[r2SCAN+rVV10] Co₂Ge (#189): density of states within about 0.2 eV of the Fermi energy = 0.884 states/eV per atom, spin polarisation near the Fermi level = -72.12 %, maximum local spin moment = 1.380 Bohr magnetons